Computed values

Compound	Symmetry	Theory	σ_abs/V for a small spherical nanoparticle in water at λ = 400–700 nm [μm²/μm³]	σ_abs/V for a small spherical nanoparticle in water at λ = 700–1350 nm [μm²/μm³]
La4Y3	I4/mmm, No. 139	r²SCAN	17	4.4
CaPd4	Imma, No. 74	r²SCAN	20	6.0
Y3SnS2	Immm, No. 71	r²SCAN	17	12
YNiRh	Imma	r²SCAN	14	4.3
La2Sc2O	P4/mmm	r²SCAN	21	5.5
AgAu2Zn2	C2/m, No. 12	r²SCAN	19	1.7
Sr3Pd4Ga2	C2/m, No. 12	r²SCAN	31	5.3
KCuZrTe2S	Cmcm	r2SCAN+rVV10	14	3.5
Sc4MgAg5	P4/mmm, No. 123	r²SCAN	27	8.3
Ag3O	P-31m, No. 162	r²SCAN	15	4.5
Sc2ZnGa8	P4/mmm, No. 123	r²SCAN	9.3	3.0
Ba2In2Ga	C2/m, No. 12	r²SCAN	19	6.4
Sc6BiAs2P3	C2/m, No. 12	r²SCAN	12	5.0
Sc6Ag5Bi	Immm, No. 71	r²SCAN	19	9.3
NbVC	P3m1, No. 156	r²SCAN	10	4.2
Ca2RuIr3Ge4	P-4m2, No. 115	r²SCAN	20	5.8
Y5HfP6	C2/m	r²SCAN	12	5.1
Sc4Ir3In	P4/mmm, No. 123	r²SCAN	19	5.7
Pd3In2Bi2	R-3m, No. 166	r2SCAN+rVV10	19	5.2
Y2Rh3IrSi4	P-4m2, No. 115	r²SCAN	21	5.0
CaLa4Au5	P4/mmm, No. 123	r²SCAN	36	6.5
Mg2Pt4Cu3	C2/m, No. 12	r²SCAN	18	4.3
SrAgIn4	Cmcm, No. 63	r²SCAN	13	2.8
Mn2GaC	R-3m	r²SCAN	12	3.3